Simulation summary

## otherwise H-covered Ge(001)-2×1, with its top layer of Si, reaction Cl* + H* → HCl(g) (recombinative desorption) with one atom from each of two neighbouring top atoms that aren't dimerised (SiH-Cl and SiH-H), 2.56 nm² cell
HSE06-D3(BJ)//r2SCAN+rVV10 results
remark: not checked against measurements
reaction energy (to the separated products): 1.02 eV
reaction energy (to the adsorbed products, before desorption): 0.85 eV
desorption energy of the gaseous product: 0.17 eV

## a-SiO₂ slab with 4.1 surface OH per nm², reaction O-[C4H12NSi]* + HfCp(OMe)3 → O-Hf(C5H5)(OMe)2* + [C4H12NSi]OMe (HfCp(OMe)3 = (cyclopentadienyl)trimethoxohafnium) at a full inhibitor layer of bis(dimethylamino)dimethylsilane (bound by SiMe2(NMe2)2 + H* → SiC4H12N* + C2H7N; 2.1 per nm²), less one molecule per cell,, 1.45 nm² cell
rev-vdW-DF2//r2SCAN+rVV10 results
remark: not checked against measurements; one patch of a glass that a learned potential made; the reference layer relaxed to a lower form; the slab has a lower form
reaction energy (from the separated reactants to the adsorbed products): 0.10 eV
reaction energy (from the separated reactants to the separated products): 0.05 eV

## the reaction MoI2* → MoI* + I* on Mo(110) precovered with 10.7 N per nm², 1.12 nm² cell
rev-vdW-DF2 results
remark: this method puts whole depositions too far uphill; the surface itself rearranges; the layer rearranges into a lower form than its reference; the layer has a lower arrangement that the search missed
reaction energy (each species adsorbed separately): -0.13 eV

## bare Si(001)-2×1 surface, reaction As (adatom) + Si (top layer) → As (top layer) + Si (adatom) (an adatom's exchange into the top layer), 2.36 nm² cell
HSE06-D3(BJ)//r2SCAN+rVV10 results
remark: not checked against measurements; a bare dimer is flat rather than buckled in some state
reaction energy: -0.26 eV

## SiSiSi* dissociation to Si₂* + Si* at the (211) surface of iridium
r2SCAN+rVV10//rev-vdW-DF2 results
remark: not checked against measurements; an adsorbate's atoms are at most weakly bonded to each other
reaction energy (each species adsorbed separately): 0.48 eV

## W (110), bare, reaction Ru(tmm)(CO)3 → C7H5O3Ru* + H* (by C-H scission; Ru(tmm)(CO)3 = tricarbonyl(trimethylenemethane)ruthenium) at a full inhibitor layer of butylphosphonic acid (bound by BuPO3H2 → PC4H10O3* + ½ H2; 5.4 per nm²), less one molecule per cell,, 1.48 nm² cell
r2SCAN+rVV10 results
remark: not checked against measurements; the reference layer relaxed to a lower form
reaction energy (from the separated reactants to the adsorbed products): 1.14 eV

## Si(100) 2×1 with both atoms of every dimer bearing one H, etch step (*Si)2Si(OH)2 + OH(g) → (*Si)Si(OH)3 + *Si• (OH• breaking the Si-Si back bond; once the site has reacted with 1 H2O), 1.18 nm² cell
r2SCAN+rVV10 results
remark: not checked against measurements
reaction energy (from the separated reactants to the product): -2.52 eV
reaction energy (from the separated reactants to the product, at the best site found): -2.94 eV

## loss of one H atom from adsorbed C₂H₂ to the surface, forming CHC* and H*, on Al-terminated Al₃Ti(110)
optB88-vdW//rev-vdW-DF2 results
remark: not checked against measurements
reaction energy (each species adsorbed separately): 0.54 eV

## cleavage of a bond to Cl in SiCl₂N(C(CH₃)(NCH₃))(CH₃)* forming SiClN(C(CH₃)(NCH₃))(CH₃)* and Cl* on δ-Ni₂Si(100) with Ni termination (lattice constants b < a < c)
RPBE//rev-vdW-DF2 results
remark: not checked against measurements
reaction energy (each species adsorbed separately): -0.29 eV

## the reaction Ni(tmeda)Cl2* + H* → Ni(tmeda)Cl* + HCl* on Si-terminated NiSi2(111), tmeda: tetramethylethylenediamine
optB88-vdW//rev-vdW-DF2 results
remark: this method puts whole depositions too far uphill
reaction energy (each species adsorbed separately): -0.24 eV

## reaction cyclo[CH(Si)CHCHCHCH]* → (Cp)* + Si* on Si/Ti-terminated C54-TiSi2(131) (axes a < b < c)
optB88-vdW//rev-vdW-DF2 results
remark: not checked against measurements
reaction energy (each species adsorbed separately): -1.08 eV

## (0001) surface of β-Si₃N₄ covered by 6.0 NH₂ and 6.0 NH per nm², reaction N-H* + N-SiH2I* → (N)2SiH2* + HI (later ligand exchange; following N-H* + SiH2I2 → N-SiH2I* + HI; the grafted Si is bonded to one NH of the surface), 1.50 nm² cell
rev-vdW-DF2//r2SCAN+rVV10 results
remark: not checked against measurements
reaction energy (to the separated products): 1.03 eV
reaction energy (to the adsorbed products, before desorption): 0.12 eV
desorption energy of the gaseous product: 0.92 eV

## Ru (0001), bare, reaction Ru(tmm)(CO)3 → Ru(tmm)(CO)2* + CO* (Ru(tmm)(CO)3 = tricarbonyl(trimethylenemethane)ruthenium) at a full inhibitor layer of HCOOH (bound by HCOOH → CHO2* + ½ H2; 7.6 per nm²), less one molecule per cell,, 1.57 nm² cell
optB88-vdW//r2SCAN+rVV10 results
remark: not checked against measurements; the inhibitors move aside, over an unknown barrier
reaction energy (from the separated reactants to the adsorbed products): -0.34 eV

## CH₃C(CH₃)N* + O* → CH₃C(CH₂)N* + OH* on Ni(111)
optB88-vdW//rev-vdW-DF2 results
remark: not checked against measurements
reaction energy (each species adsorbed separately): 0.39 eV

## surface reaction CH₂CC_ads → CHCC_ads + H_ads on CoAl(110), Al/Co termination
RPBE//rev-vdW-DF2 results
remark: not checked against measurements
reaction energy (each species adsorbed separately): 0.39 eV

## amorphous HfO2 with 6.7 OH per nm², reaction SiMe(NMe2)3 → SiMe(NMe2)2* + NMe2* (SiMe(NMe2)3 = tris(dimethylamino)(methyl)silane), 1.19 nm² cell
rev-vdW-DF2//r2SCAN+rVV10 results
remark: not checked against measurements; one patch of a glass that a learned potential made; other bonds change too
reaction energy (from the separated reactants to the adsorbed products): -0.65 eV

## CH₃CH₂OH* + I* → CH₃CH₂O* + HI* on Cu(111)
r2SCAN+rVV10//rev-vdW-DF2 results
remark: not checked against measurements
reaction energy (each species adsorbed separately): 1.58 eV

## loss of one H atom from adsorbed C₂H₄ to the surface, forming CH₂CH* and H*, on Si-terminated Mo₅Si₃(110)
rev-vdW-DF2 results
remark: not checked against measurements
reaction energy (each species adsorbed separately): 0.18 eV

## Ti(NH₂)Cl₃* → TiCl₃* + NH₂* on N/Ti-terminated TiN(100)
rev-vdW-DF2 results
remark: this method puts whole depositions too far uphill
reaction energy (each species adsorbed separately): 1.68 eV

## CH₂C* dissociation to CHC* + H* at the (111) surface of rhodium
RPBE//rev-vdW-DF2 results
remark: not checked against measurements
reaction energy (each species adsorbed separately): 0.49 eV

## bare NiAl(110) slab, reaction MoCl5 → MoCl4* + Cl* at a full inhibitor layer of aniline (bound by aniline → C6H6N* + ½ H2; 4.3 per nm²), 0.92 nm² cell
rev-vdW-DF2//r2SCAN+rVV10 results
remark: not checked against measurements; the inhibitors move aside, over an unknown barrier
reaction energy (from the separated reactants to the adsorbed products): -0.46 eV

## H loss from adsorbed Mo(NH₂)Br₂ to give Mo(NH)Br₂* and H* on β-Mo₂N(001) with Mo/N termination
r2SCAN+rVV10//rev-vdW-DF2 results
remark: this method puts whole depositions too far uphill
reaction energy (each species adsorbed separately): -0.02 eV

## the reaction CHCCHCHC* → CHCHC* + CHC* on N-terminated ε-TaN(10-11)
rev-vdW-DF2 results
remark: not checked against measurements
reaction energy (each species adsorbed separately): -0.20 eV

## surface reaction AlHI_ads → AlH_ads + I_ads on IrAl(110), Al/Ir termination
rev-vdW-DF2 results
remark: this method puts whole depositions too far uphill; a bond is so stretched that an adsorbate may be little more than its pieces
reaction energy (each species adsorbed separately): 0.19 eV